Computed values

Task: estimate the RPBE result for Ga2O3 [R-3c] (corundum-type structure, in shear on (0001) along [-1100], other stresses relaxed) (remark: the same calculation in r2SCAN missed its lab check; in r2SCAN an instability sets in before the peak).
Answer: ideal shear strength (ISS) taken as the first peak in true stress 8.52 GPa